We ran PBE on a C1 Fe2(001) slab [#58] (7.0 Å film) (remark: doubtful: it includes the strain energy of another functional's geometry) and found that its γ_surf is 2.7 J m⁻².
When a Co2 Pd1 Si6(10-10) slab [#164] (6.5 Å film) is calculated with PBEsol, the γ_surf is 1.9 J m⁻².
We ran PET-OMat-S (machine-learned potential) on the (110) surface of zinc-blende ZnSe [F-43m] (8.1 Å film) and found that its γ_surf is 0.3 J m⁻². When the (110) surface of ZnSe (F-43m) is measured, the surface energy is 0.6 J/m² ((110) face, fracture energy, fracture experiments).
When a Cr2 P3 W1(11-20) slab [#187] (4.7 Å film) is calculated with PBEsol (remark: doubtful), the γ_surf is 2.4 J m⁻².
We ran MACE-MPA-0 (machine-learned potential) on a C1 N1 Nb2(11-20) slab [#166] (4.7 Å film) and found that its γ_surf is 2.5 J m⁻².
We ran EAM (force field) on an Al3 Cu2(0001) slab [#164] (10.0 Å film) and found that its γ_surf is 1.0 J m⁻².
We ran vdW-DF-cx on the (11-20) face of nickeline (NiAs) (3.6 Å film) (remark: doubtful: it includes the strain energy of another functional's geometry) and found that its γ_surf is 0.9 J m⁻².
We ran PBEsol on an In2 N1 P1(110) slab [#26] (10.0 Å film) and found that its γ_surf is 0.7 J m⁻².
We ran RPBE on a LiNbO3-type LiTaO3(11-20) slab (7.7 Å film) and found that its γ_surf is 1.1 J m⁻².
We ran r2SCAN+D3(BJ) on a wurtzite CdO(11-20) slab (7.3 Å film) (remark: doubtful: it includes the strain energy of another functional's geometry) and found that its γ_surf is 1.1 J m⁻². Measurements on CdO (Fm-3m) find a mean surface energy of 0.5 J/m² (rough surface enthalpy from heat of dissolution of powder, heat of solution calorimetry).
We ran PET-MAD-S 1.6 (machine-learned potential) on the (001) surface of scheelite-type BaWO4 [I41/a] (6.5 Å film) and found that its γ_surf is 0.5 J m⁻².
We ran PBEsol on an As1 Cu1 Ga1 Pt1(11-20) slab [#156] (5.7 Å film) and found that its γ_surf is 1.1 J m⁻².
We ran PBE on a C1 Si3(11-20) slab [#156] (5.1 Å film) (remark: doubtful: it includes the strain energy of another functional's geometry) and found that its γ_surf is 0.9 J m⁻².
We ran r2SCAN on the (010) surface of CoNiSi2 [Pmc21] (17.2 Å film) (remark: doubtful: it includes the strain energy of another functional's geometry) and found that its γ_surf is 3.3 J m⁻².
When an ordered Ga0.5Al0.5Sb(010) slab [#8] (8.2 Å film) is calculated with PBEsol (remark: doubtful: it includes the strain energy of another functional's geometry), the γ_surf is 0.5 J m⁻².
We ran PET-OMAD-S (machine-learned potential) on an ordered In0.2Ga0.6Al0.2As(010) slab [#8] (4.1 Å film) and found that its γ_surf is 0.6 J m⁻².